First-principles data

Q: What does r2SCAN give for VFeIrNi (Pmmm) (-0.5% biaxial strain in the (001) plane) (remark: doubtful)?
A: The net spin moment is 0.4 μB/atom.

Task: estimate the PBEsol result for CrVTiN3 (P3m1).
Answer: average volume per atom 9 Å³/atom

Q: What does PET-MAD-S 1.6 (machine-learned potential) give for In8Al2N8BiSb (Pm)?
A: The formation energy from the elements is -0.1 eV per atom.

Task: estimate the PBEsol result for Y3As2Bi (P-3m1) (P3m1 ordered phase, 17% dissimilar pairs).
Answer: average volume per atom 26 Å³/atom

Task: estimate the MACE-MPA-0 (machine-learned potential) result for Al6CuIr3 (P3m1) (+1% (0001) biaxial strain).
Answer: average volume per atom 16 Å³/atom

Task: estimate the PBEsol result for ScVTa2O8 (P2) (-3% biaxial strain in the (001) plane).
Answer: net spin moment 0.2 μB/atom

Task: estimate the PET-OMat-S (machine-learned potential) result for GaCo4Hf3 (P4/mmm) (remark: without LO-TO splitting).
Answer: maximum zone-center phonon frequency (no LO-TO splitting) 210 cm⁻¹

Q: What does PBEsol give for Ca2N2Br (C2/c) (+0.5% biaxial strain in the (010) plane)?
A: The average volume per atom is 18 Å³/atom.

Task: estimate the HSE06+D3 result for C6H6AlIO2 (P-1).
Answer: largest Al–ligand distance in the first coordination shell 1.712 Å

Task: estimate the PBEsol result for InCdCu2Ag2Sc2 (P-4m2).
Answer: bulk modulus 104 GPa

When unstrained BeO (P63mc) is measured, the band gap is 10.6 eV.
Q: What does HSE06 give for wurtzite BeO (P63mc) (-1.2% [1-100] uniaxial strain)?
A: The calculated energy gap is 9.7 eV.

Q: What does PBEsol0 give for CsScTe2O8 (P-3m1) (with the lattice vectors of ScCsSe2O8)?
A: The calculated E_g^dir is 5.556 eV.